crystal	symmetry	theory	result
Ba3SrCu8Te8	Pm	DFT-r2SCAN	density 6.59 g/cm³; energy above competing phases 39 meV/atom; cohesive energy 3.71 eV/atom
cubic Laves phase TaBe2	-	DFT-r2SCAN	theoretical band gap 0.00 eV
verneite (Na2Ca3Al2F14)	-	DFT-HSE06	theoretical least direct gap 9.65 eV
Co3NiPt5	Imm2	DFT-r2SCAN	shear modulus 93 GPa; Young's modulus 246 GPa